First-principles data

Calculations on CuGePS [Pca2_1] with r²SCAN+rVV10 yield a calculated Kane energy at the minimum direct band gap of 0.00 eV.